Calculated properties

## amorphous phase of In-Ga-Zn-O with 1:3:6 cation stoichiometry, O atom (bonded to 2 Ga and 2 Zn; 2.69 Å from the defect) at an O vacancy holding one H (charge -1; as H on metal; the missing O was bonded to 1 In, 1 Ga and 2 Zn; nearest metals Zn at 1.5 Å, Ga at 1.7 Å, Zn at 2.0 Å, In at 2.6 Å and Ga at 3.5 Å)
LAK on r2SCAN geometries results
remark: such values missed their lab check; a learned potential made the glass; metals trap two of the electrons, and in HSE06 such forms are almost never as stable as charge +1; the sign means little, as η is near 1
NQCC C_Q for ¹⁷O: 2.46 MHz

## amorphous Ga-Zn oxide (Ga:Zn = 1:2), O atom (bonded to 4 Zn; 3.17 Å from the defect) at an O vacancy (charge +2; the missing O was bonded to 1 Ga and 3 Zn; nearest metals Zn at 2.1 Å, Zn at 2.3 Å, Zn at 2.5 Å, Ga at 3.1 Å and Zn at 3.3 Å)
HSE06 on r2SCAN geometries results
remark: such values missed their lab check; a learned potential made the glass; includes a lasting rearrangement of the glass
NQCC C_Q for ¹⁷O: 1.27 MHz

## amorphous oxide of In and Zn in the atomic ratio 1:3, O atom (bonded to 1 In and 3 Zn; 3.16 Å from the defect) at an O vacancy holding one H (charge +1; as H on metal; the missing O was bonded to 2 In and 2 Zn; nearest metals Zn at 1.9 Å, Zn at 2.2 Å, In at 2.4 Å, In at 2.4 Å and Zn at 3.1 Å)
LAK on r2SCAN geometries results
remark: such values missed their lab check; a learned potential made the glass
NQCC C_Q for ¹⁷O: 2.23 MHz

## amorphous phase of In-Ga-Zn-O with 1:2:1 cation stoichiometry, O atom (bonded to 2 Ga and 1 Zn at 1.83 to 1.94 Å), defect-free, melt-quenched sample 6
HSE06 on r2SCAN geometries results
remark: such values missed their lab check; a learned potential made the glass
NQCC C_Q for ¹⁷O: 4.22 MHz

## am-Ga2O3, O atom (bonded to 3 Ga; 3.97 Å from the defect) at an O vacancy holding two H (charge +2; as one H on metal and a hydroxyl; the missing O was bonded to 3 Ga; nearest metals Ga at 1.8 Å, Ga at 1.8 Å, Ga at 2.3 Å, Ga at 2.9 Å and Ga at 3.3 Å)
HSE06 on r2SCAN geometries results
remark: such values missed their lab check; a learned potential made the glass
NQCC C_Q for ¹⁷O: 6.29 MHz

## amorphous In-Ga-Zn oxide (In:Ga:Zn = 4:1:1), O atom (bonded to 4 In; 3.16 Å from the defect) at an O vacancy holding one H (charge +1; as H on metal; the missing O was bonded to 3 In; nearest metals In at 2.1 Å, In at 2.2 Å, In at 2.2 Å, In at 3.0 Å and In at 3.5 Å)
r2SCAN meta-GGA results
remark: such values missed their lab check; a learned potential made the glass
NQCC C_Q for ¹⁷O: 1.45 MHz
EFG asymmetry parameter η: 0.66

## amorphous phase of In-Ga-Zn-O with 1:3:2 cation stoichiometry, O atom (bonded to 1 Ga and 2 Zn at 1.82 to 1.99 Å) (the lower in coupling of 2 such), defect-free, melt-quenched sample 6
HSE06 on r2SCAN geometries results
remark: such values missed their lab check; a learned potential made the glass
NQCC C_Q for ¹⁷O: 4.32 MHz

## am-InGaZnO4, O atom (bonded to 1 Ga and 3 Zn; 2.88 Å from the defect) at interstitial H (charge +1; as a hydroxyl; nearest metals Zn at 2.6 Å, In at 2.6 Å, Ga at 2.6 Å, In at 2.7 Å and Zn at 2.8 Å)
HSE06 on r2SCAN geometries results
remark: such values missed their lab check; a learned potential made the glass; includes a lasting rearrangement of the glass
NQCC C_Q for ¹⁷O: -2.58 MHz

## amorphous Ga-Zn oxide (Ga:Zn = 2:1), O atom (bonded to 3 Ga at 1.84 to 1.95 Å) (the lower in coupling of 2 such), defect-free, quenched sample 4
r2SCAN meta-GGA results
remark: such values missed their lab check; a learned potential made the glass
NQCC C_Q for ¹⁷O: 5.58 MHz
EFG asymmetry parameter η: 0.83

## amorphous phase of In-Ga-Zn-O with 3:2:1 cation stoichiometry, O atom (bonded to 1 In and 2 Ga at 1.81 to 2.08 Å), defect-free, melt-quenched sample 5
r2SCAN meta-GGA results
remark: such values missed their lab check; a learned potential made the glass
NQCC C_Q for ¹⁷O: 5.51 MHz
EFG asymmetry parameter η: 0.24

## amorphous oxide of In and Ga in the atomic ratio 1:2, O atom (bonded to 3 In; to 4 In without the defect; 3.59 Å from the defect) at an O vacancy (charge 0; the missing O was bonded to 1 In and 2 Ga; nearest metals In at 1.7 Å, Ga at 1.8 Å, Ga at 2.8 Å, Ga at 3.1 Å and In at 3.3 Å)
r2SCAN meta-GGA results
remark: such values missed their lab check; a learned potential made the glass; includes a lasting rearrangement of the glass
NQCC C_Q for ¹⁷O: 4.51 MHz
EFG asymmetry parameter η: 0.74

## amorphous phase of In-Ga-Zn-O with 2:3:1 cation stoichiometry, O atom (bonded to 2 Ga and 1 Zn; 2.71 Å from the defect) at an O vacancy (charge 0; the missing O was bonded to 2 Ga and 1 Zn; nearest metals Ga at 0.9 Å, Ga at 2.0 Å, Zn at 2.2 Å, Zn at 2.9 Å and Ga at 3.2 Å)
LAK on r2SCAN geometries results
remark: such values missed their lab check; a learned potential made the glass; includes a lasting rearrangement of the glass
NQCC C_Q for ¹⁷O: 4.39 MHz